Calculations on orthorhombic Ba<sub>2</sub>O<sub>6</sub>SnTi (space group Pmm2) (+1.5% uniaxial strain along [001]) with GW (G0W0@PBEsol) yield a calculated band gap of 3.1 eV. With RPBE, we obtain for 19H-carborundum (+0.5% biaxial strain in the (10-10) plane) a calculated band gap of 1.9 eV. In experiments on unstrained SiC (phase not stated), the band gap is 3.0 eV (298 K). Calculations on orthorhombic B<sub>2</sub>Cl<sub>8</sub>LiNa (space group Amm2) with PBE yield a calculated band gap of 5.6 eV. With HSE06@PBE, we obtain for ilmenite-type lithium metatantalate (+1.8% shear strain between [11-20] and [0001]) a calculated band gap of 6.3 eV. Experiment gives unstrained LiTaO3 (R3c) a band gap of 4.7 eV. With rSCAN, we obtain for antifluorite dirhodium phosphide a calculated band gap of 0.0 eV. As measured, Rh2P (Fm-3m) has a band gap of 0 eV (C1, a metal, no gap). With PBE, we obtain for tetragonal HfN<sub>2</sub>Zr (space group P4/nmm) (-3.6% biaxial strain in the (110) plane) a calculated band gap of 0.0 eV. With GW (G0W0@PBE), we obtain for trigonal lanthanum sesquioxide (space group P-3m1) (+2.4% biaxial strain in the (10-10) plane) a calculated band gap of 5.3 eV. In the lab, unstrained La2O3 (P-3m1) shows a band gap of 6.0 eV (approximate). Calculations on NaCl-type potassium iodide (-1% uniaxial strain along [110]) with GW (G0W0@LDA) yield a calculated band gap of 6.0 eV. When unstrained KI (Fm-3m) is measured, the band gap is 6.3 eV.